Calculated properties

ordered Rb₀.₇₅K₀.₂₅GaO₂ in P2₁2₁2₁ was studied in Boltzmann equation in r2SCAN+rVV10, where its share of the lattice thermal conductivity that is tunnelling between modes in r2SCAN with dispersion forces at 300 K equals 50 %, its mean width of the phonons, as a share of their frequency, in r2SCAN with dispersion forces at 300 K equals 4.3 % and its mean lattice thermal conductivity at 300 K by the Boltzmann equation in r2SCAN equals 1.30 W/(m K).

Within Boltzmann equation in r2SCAN+rVV10, Se₃Sr in Pca2₁ is found to have a share of the lattice thermal conductivity that is tunnelling between modes in r2SCAN with dispersion forces at 300 K of 42 %, a ratio of the best direction's lattice thermal conductivity to the worst's at 300 K by the Boltzmann equation in r2SCAN of 1.04, a lattice thermal conductivity in its worst direction at 300 K by the Boltzmann equation in r2SCAN of 0.57 W/(m K), a mean width of the phonons, as a share of their frequency, in r2SCAN with dispersion forces at 300 K of 4.0 % and a mean lattice thermal conductivity at 300 K by the Boltzmann equation in r2SCAN of 0.58 W/(m K).

Within Boltzmann equation in r2SCAN+rVV10, Ag₂O₁₀PTi₂V in Pna2₁ is found to have a share of the lattice thermal conductivity that is tunnelling between modes in r2SCAN with dispersion forces at 300 K of 77 %, a ratio of the best direction's lattice thermal conductivity to the worst's at 300 K by the Boltzmann equation in r2SCAN of 1.14, a lattice thermal conductivity in its worst direction at 300 K by the Boltzmann equation in r2SCAN of 0.85 W/(m K), a mean width of the phonons, as a share of their frequency, in r2SCAN with dispersion forces at 300 K of 6.9 % and a mean lattice thermal conductivity at 300 K by the Boltzmann equation in r2SCAN of 0.92 W/(m K).

Within Boltzmann equation in r2SCAN+rVV10, CsDySb2Te5 in Pnma is found to have a share of the lattice thermal conductivity that is tunnelling between modes in r2SCAN with dispersion forces at 300 K of 26 %, a ratio of the best direction's lattice thermal conductivity to the worst's at 300 K by the Boltzmann equation in r2SCAN of 3.19, a lattice thermal conductivity in its worst direction at 300 K by the Boltzmann equation in r2SCAN of 0.33 W/(m K), a mean width of the phonons, as a share of their frequency, in r2SCAN with dispersion forces at 300 K of 3.7 % and a mean lattice thermal conductivity at 300 K by the Boltzmann equation in r2SCAN of 0.64 W/(m K).

Ag₂GaRb₃S₄ in Pna2₁ was studied in Boltzmann equation in r2SCAN+rVV10, where its share of the lattice thermal conductivity that is tunnelling between modes in r2SCAN with dispersion forces at 300 K equals 40 %, its ratio of the best direction's lattice thermal conductivity to the worst's at 300 K by the Boltzmann equation in r2SCAN equals 1.26, its lattice thermal conductivity in its worst direction at 300 K by the Boltzmann equation in r2SCAN equals 0.40 W/(m K), its mean width of the phonons, as a share of their frequency, in r2SCAN with dispersion forces at 300 K equals 4.9 % and its mean lattice thermal conductivity at 300 K by the Boltzmann equation in r2SCAN equals 0.43 W/(m K).

Within Boltzmann equation in r2SCAN+rVV10, Bi₄CaMg₅ in P-3m1 is found to have a share of the lattice thermal conductivity that is tunnelling between modes in r2SCAN with dispersion forces at 300 K of 9.00 %, a ratio of the best direction's lattice thermal conductivity to the worst's at 300 K by the Boltzmann equation in r2SCAN of 1.13, a lattice thermal conductivity in its worst direction at 300 K by the Boltzmann equation in r2SCAN of 1.42 W/(m K), a mean width of the phonons, as a share of their frequency, in r2SCAN with dispersion forces at 300 K of 4.6 % and a mean lattice thermal conductivity at 300 K by the Boltzmann equation in r2SCAN of 1.48 W/(m K).